## alpha-Al2O3 (R-3c), Zn on Al's site next to Zr on Al's site, charge -1, spin 1/2, about C1 symmetry, nucleus: O with 3 Al at 1.81 to 1.94 Å and 1 Zr at 2.10 Å, 2.1 Å from the atom with the most spin
r2SCAN on HSE06 geometries results
remark: in a test radical the isotropic part was over 25% off the all-electron value
¹⁷O A_iso: -4.33 MHz
¹⁷O dipolar hyperfine coupling T (A∥ = a_iso + 2T): -5.64 MHz